Ag₂HgGeSeS₃ [Pmn2₁, No. 31], start: r²SCAN, carriers: holes by G0W0@r2SCAN -> minimum directional hole effective mass (G₀W₀) 0.34 m_0, one-shot GW effective mass of holes in the heaviest direction 5.08 m_0, assured G0W0 hole DOS effective mass 1.21 m_0, G₀W₀ valence-band complexity factor 1.9, assured G₀W₀ valence-band complexity factor 1.9
rutile GeO2 [P42/mnm], start: r²SCAN, carriers: holes by G0W0@r2SCAN -> minimum directional hole effective mass (G₀W₀) 1.26 m_0, one-shot GW effective mass of holes in the heaviest direction 1.87 m_0, assured G0W0 hole DOS effective mass 1.41 m_0, G₀W₀ valence-band complexity factor 1.0, assured G₀W₀ valence-band complexity factor 1.0
Na₂AuAs [Cmcm, No. 63], start: r²SCAN, carriers: holes by G0W0@r2SCAN -> minimum directional hole effective mass (G₀W₀) 0.12 m_0, one-shot GW effective mass of holes in the heaviest direction 3.84 m_0, assured G0W0 hole DOS effective mass 0.85 m_0, G₀W₀ valence-band complexity factor 9.5, assured G₀W₀ valence-band complexity factor 2.1
GaS [R3̄m, No. 166], start: r²SCAN, carriers: holes by G0W0@r2SCAN -> minimum directional hole effective mass (G₀W₀) 0.20 m_0, one-shot GW effective mass of holes in the heaviest direction 2.32 m_0, assured G0W0 hole DOS effective mass 1.07 m_0, G₀W₀ valence-band complexity factor 3.0, assured G₀W₀ valence-band complexity factor 3.0